β-Si3N4 [P63/m], interstitial H, charge 0, spin 1/2, about C3h symmetry, nucleus: Si with 4 N at 1.73 to 1.74 Å, 2.68 Å from the atom with the most spin, mean of 3 alike by r2SCAN on HSE06 geometries (remark: this charge is never the stable one) → local spin population from Voronoi analysis -0.001 electrons
monoclinic HfO2 [P2_1/c], C_O–Va_O center, charge -1, spin 1/2, on the O site with 4 Hf at a mean 2.20 Å and the O site with 3 Hf at a mean 2.08 Å, about C1 symmetry, nucleus: Hf with 6 O at 2.09 to 2.29 Å and 1 C at 2.17 Å, 6.12 Å from the atom with the most spin by r2SCAN on HSE06 geometries → local spin population from Voronoi analysis 0.017 electrons
Si-I, Al_Si–S_Si center, charge 0, spin 1/2, about Cs symmetry, nucleus: Si with 3 Si at 2.32 Å, with the most spin by r2SCAN on HSE06 geometries → local spin population from Voronoi analysis 0.357 electrons
zircon-type HfSiO4, Va_O–Va_O center, charge -1, spin 1/2, about C1 symmetry, nucleus: Hf with 6 O at 2.13 to 2.58 Å, with the most spin by r2SCAN on HSE06 geometries (remark: this charge is never the stable one) → local spin population from Voronoi analysis 0.315 electrons